Computed values

crystal  symmetry  case  method  result
1T-palladium disulfide  -  on the lattice of PdSe2  BEEF-vdW  density of states within about 0.2 eV of the Fermi level 0.286 states/eV per atom; mean Fermi velocity 2.819 10⁵ m/s
Ga5AlCo2Ti4  I4mm  -  r2SCAN meta-GGA  volume 14 Å³/atom